Calculated properties

compound & space group & theory & reflectance at a wavelength of 450 nm [%] & reflectance at a wavelength of 550 nm [%] & reflectance at a wavelength of 633 nm [%] & reflectance at a wavelength of 650 nm [%] \\
\hline
Ir$_{3}$Ru$_{2}$ & C2/c, No. 15 & r2SCAN & 72 & 67 & 63 & 63 \\
La$_{2}$GeSi & Cmc2$_{1}$, No. 36 & r2SCAN & 42 & 44 & 45 & 45 \\